We ran rev-vdW-DF2 on CH2CH2CHC* → CHCH2CHC* + H* on Rh(211) and found that its C-H separation at the saddle point for the dissociating bond is 1.63 angstrom, its rigid-slab imaginary frequency at the first-order saddle point, given as a positive number is 789 cm-1, its q_ads(TS), net Bader charge is -0.43 e and its ZPE(TS) − ZPE(reactant state) is -0.14 eV.

When CH_ad → C_ad + H_ad on Al/Ir-terminated IrAl(110) is calculated with rev-vdW-DF2 (remark: the surface itself rearranges), the C-H separation at the saddle point for the dissociating bond is 1.58 angstrom, the rigid-slab imaginary frequency at the first-order saddle point, given as a positive number is 811 cm-1, the q_ads(TS), net Bader charge is -0.94 e and the ZPE(TS) − ZPE(reactant state) is -0.12 eV.

When CHNC(CH3)NC* → CNC(CH3)NC* + H* on Co(0001) is calculated with rev-vdW-DF2, the C-H separation at the saddle point for the dissociating bond is 1.39 angstrom, the rigid-slab imaginary frequency at the first-order saddle point, given as a positive number is 217 cm-1, the q_ads(TS), net Bader charge is -0.89 e and the ZPE(TS) − ZPE(reactant state) is -0.14 eV.

We ran rev-vdW-DF2 on CHCHCHCHC* → CHCCHCHC* + H* on W(110) and found that its C-H separation at the saddle point for the dissociating bond is 1.42 angstrom, its rigid-slab imaginary frequency at the first-order saddle point, given as a positive number is 578 cm-1, its q_ads(TS), net Bader charge is -2.13 e and its ZPE(TS) − ZPE(reactant state) is -0.12 eV.

When the reaction Ni(EtCp)2* → Ni(cyclo[C(CHCH3)CHCHCHCH])(EtCp)* + H* on Ni(111) is calculated with rev-vdW-DF2, the C-H separation at the saddle point for the dissociating bond is 1.46 angstrom, the rigid-slab imaginary frequency at the first-order saddle point, given as a positive number is 835 cm-1, the q_ads(TS), net Bader charge is -0.08 e and the ZPE(TS) − ZPE(reactant state) is -0.17 eV.

When c-C5H5(a) + O(a) → c-[CCHCHCHCH](a) + OH(a) on Mo(110) is calculated with rev-vdW-DF2, the C-H separation at the saddle point for the dissociating bond is 1.58 angstrom, the H–O distance in the transition state, forming bond is 1.16 angstrom, the rigid-slab imaginary frequency at the first-order saddle point, given as a positive number is 1083 cm-1, the q_ads(TS), net Bader charge is -1.59 e and the ZPE(TS) − ZPE(reactant state) is -0.10 eV.

When the reaction Ru(C2H5)Cp(CO)2* → Ru(CH3CH)Cp(CO)2* + H* on Ru(0001) precovered with 1.9 (Cp) per nm² (1.59 nm² cell) is calculated with rev-vdW-DF2, the C-H separation at the saddle point for the dissociating bond is 1.51 angstrom, the rigid-slab imaginary frequency at the first-order saddle point, given as a positive number is 777 cm-1, the q_ads(TS), net Bader charge is -1.07 e and the ZPE(TS) − ZPE(reactant state) is -0.18 eV.

We ran rev-vdW-DF2 on the reaction CHNH2* → CNH2* + H* on Al-terminated θ-CuAl2(001) and found that its C-H separation at the saddle point for the dissociating bond is 1.99 angstrom, its rigid-slab imaginary frequency at the first-order saddle point, given as a positive number is 415 cm-1, its q_ads(TS), net Bader charge is -1.63 e and its ZPE(TS) − ZPE(reactant state) is -0.19 eV.

When the reaction Ti(N(CH3)2)2* → Ti(CH3NCH2)(N(CH3)2)* + H* on Si/Ti-terminated C54-TiSi2(131) (axes a < b < c) is calculated with rev-vdW-DF2, the C-H separation at the saddle point for the dissociating bond is 1.77 angstrom, the rigid-slab imaginary frequency at the first-order saddle point, given as a positive number is 170 cm-1, the q_ads(TS), net Bader charge is -0.21 e and the ZPE(TS) − ZPE(reactant state) is -0.13 eV.

When the reaction chd* → cyclo[CH2CHCHCHCHCH]* + H* on Si-terminated hexagonal MoSi2(10-11) (chd: 1,3-cyclohexadiene) is calculated with rev-vdW-DF2, the C-H separation at the saddle point for the dissociating bond is 1.84 angstrom, the rigid-slab imaginary frequency at the first-order saddle point, given as a positive number is 565 cm-1, the q_ads(TS), net Bader charge is -1.29 e and the ZPE(TS) − ZPE(reactant state) is -0.20 eV.

When conversion of the ring species cyclo[C(CHCH)CHCHCHCH]* to cyclo[C(CCH)CHCHCHCH]* with release of H* onto Al/Co-terminated CoAl(110) is calculated with rev-vdW-DF2, the C-H separation at the saddle point for the dissociating bond is 1.54 angstrom, the rigid-slab imaginary frequency at the first-order saddle point, given as a positive number is 840 cm-1, the q_ads(TS), net Bader charge is -1.74 e and the ZPE(TS) − ZPE(reactant state) is -0.15 eV.

When the step c-[CH2CH2CH2CHCHCH](ad) → chd(ad) + H(ad) on the (211) facet of Ir (chd: 1,3-cyclohexadiene) is calculated with rev-vdW-DF2, the C-H separation at the saddle point for the dissociating bond is 1.40 angstrom, the rigid-slab imaginary frequency at the first-order saddle point, given as a positive number is 460 cm-1, the q_ads(TS), net Bader charge is 0.04 e and the ZPE(TS) − ZPE(reactant state) is -0.12 eV.

We ran rev-vdW-DF2 on the reaction Ni(dmap)* → Ni(CH3N(CH3)CH2C(CH3)O)* + H* on Si-terminated NiSi2(111) (dmap: 1-dimethylamino-2-propoxide) (remark: the barrier may be too low, as DFT didn't follow the whole path) and found that its C-H separation at the saddle point for the dissociating bond is 1.97 angstrom, its rigid-slab imaginary frequency at the first-order saddle point, given as a positive number is 358 cm-1, its q_ads(TS), net Bader charge is -1.02 e and its ZPE(TS) − ZPE(reactant state) is -0.21 eV.

When CH3C(C)CCH3* dissociation to CH3C(C)CCH2* + H* over the Ru/Si-terminated CsCl-type RuSi(110) slab is calculated with rev-vdW-DF2, the C-H separation at the saddle point for the dissociating bond is 1.68 angstrom, the rigid-slab imaginary frequency at the first-order saddle point, given as a positive number is 693 cm-1, the q_ads(TS), net Bader charge is -1.83 e and the ZPE(TS) − ZPE(reactant state) is -0.14 eV.

When cyclo[CCHCHCHCH]* → cyclo[CCCHCHCH]* + H* on the Si-terminated (111) surface of CoSi2 is calculated with rev-vdW-DF2, the C-H separation at the saddle point for the dissociating bond is 1.66 angstrom, the rigid-slab imaginary frequency at the first-order saddle point, given as a positive number is 754 cm-1, the q_ads(TS), net Bader charge is -1.52 e and the ZPE(TS) − ZPE(reactant state) is -0.16 eV.

We ran rev-vdW-DF2 on the reaction Sc(MeCp)2* → Sc(cyclo[C(CH2)CHCHCHCH])(MeCp)* + H* on Sc/Si-terminated ScSi(010) (axes c < a < b) (remark: the barrier may be too low, as DFT didn't follow the whole path) and found that its C-H separation at the saddle point for the dissociating bond is 1.55 angstrom, its rigid-slab imaginary frequency at the first-order saddle point, given as a positive number is 970 cm-1, its q_ads(TS), net Bader charge is -0.57 e and its ZPE(TS) − ZPE(reactant state) is -0.10 eV.

We ran rev-vdW-DF2 on the reaction N(CH3)2* → CH3NCH2* + H* on Mo/N-terminated β-Mo2N(001) and found that its C-H separation at the saddle point for the dissociating bond is 1.48 angstrom, its rigid-slab imaginary frequency at the first-order saddle point, given as a positive number is 908 cm-1, its q_ads(TS), net Bader charge is -0.75 e and its ZPE(TS) − ZPE(reactant state) is -0.17 eV.

When Ti(C2H5)F3* dissociation to Ti(C2H4)F3* + H* on the (110) face of the γ phase of TiAl, Al-terminated is calculated with rev-vdW-DF2 (remark: the barrier may be too low, as DFT didn't follow the whole path), the C-H separation at the saddle point for the dissociating bond is 1.56 angstrom, the rigid-slab imaginary frequency at the first-order saddle point, given as a positive number is 543 cm-1 and the ZPE(TS) − ZPE(reactant state) is -0.12 eV.

We ran rev-vdW-DF2 on the splitting of surface-bound CHCHCHCHCH into surface-bound CHCHCHCCH and one hydrogen adatom on the nickel/silicon-terminated (010) face of NiSi (b the shortest axis, c the longest) and found that its C-H separation at the saddle point for the dissociating bond is 1.92 angstrom, its rigid-slab imaginary frequency at the first-order saddle point, given as a positive number is 563 cm-1, its q_ads(TS), net Bader charge is -2.13 e and its ZPE(TS) − ZPE(reactant state) is -0.19 eV.

We ran rev-vdW-DF2 on the reaction Co(Me-amd)2* → Co(CH3NC(CH3)NCH2)(Me-amd)* + H* on Co/Si-terminated CoSi(100) (Me-amd: N,N'-dimethylacetamidinate) (remark: the barrier may be too low, as DFT didn't follow the whole path) and found that its C-H separation at the saddle point for the dissociating bond is 1.59 angstrom, its rigid-slab imaginary frequency at the first-order saddle point, given as a positive number is 827 cm-1, its q_ads(TS), net Bader charge is -1.25 e and its ZPE(TS) − ZPE(reactant state) is -0.14 eV.

We ran rev-vdW-DF2 on CH2C(O)CHC(O)CHO* → CH2C(O)CHC(O)CO* + H* on Cu(111) and found that its C-H separation at the saddle point for the dissociating bond is 1.74 angstrom, its rigid-slab imaginary frequency at the first-order saddle point, given as a positive number is 610 cm-1, its q_ads(TS), net Bader charge is -1.23 e and its ZPE(TS) − ZPE(reactant state) is -0.17 eV.

When the reaction Ti(CH3CH(CH3)O)* → Ti(CH3C(CH3)O)* + H* on Al-terminated Al3Ti(110) is calculated with rev-vdW-DF2 (remark: the barrier may be too low, as DFT didn't follow the whole path), the C-H separation at the saddle point for the dissociating bond is 1.57 angstrom, the rigid-slab imaginary frequency at the first-order saddle point, given as a positive number is 835 cm-1, the q_ads(TS), net Bader charge is -0.34 e and the ZPE(TS) − ZPE(reactant state) is -0.18 eV.

We ran rev-vdW-DF2 on dissociation of adsorbed CH3CH2CH2 into adsorbed CH3CH2CH and an adsorbed H atom on Si-terminated IrSi(011) (axes b < a < c) and found that its C-H separation at the saddle point for the dissociating bond is 1.67 angstrom, its rigid-slab imaginary frequency at the first-order saddle point, given as a positive number is 644 cm-1, its q_ads(TS), net Bader charge is -0.62 e and its ZPE(TS) − ZPE(reactant state) is -0.12 eV.

When the reaction CH3CCHCCH2* → CH2CCHCCH2* + H* on Al-terminated RuAl(100) is calculated with rev-vdW-DF2, the C-H separation at the saddle point for the dissociating bond is 1.79 angstrom, the rigid-slab imaginary frequency at the first-order saddle point, given as a positive number is 818 cm-1, the q_ads(TS), net Bader charge is -2.47 e and the ZPE(TS) − ZPE(reactant state) is -0.19 eV.

We ran rev-vdW-DF2 on cyclo[CH2CH2CHCHCH]* → CpH* + H* on Si-terminated NbSi2(10-12) (remark: the surface itself rearranges; the barrier may be far too high, as the path may not begin at the reactant's lowest pose) and found that its C-H separation at the saddle point for the dissociating bond is 1.73 angstrom, its rigid-slab imaginary frequency at the first-order saddle point, given as a positive number is 616 cm-1, its q_ads(TS), net Bader charge is -0.85 e and its ZPE(TS) − ZPE(reactant state) is -0.18 eV.